| Crystal | Symmetry | Theory | Calculated band gap [eV] |
|---|---|---|---|
| Mo₃KTe₃ | P6₃/m | HSE | 0.00 |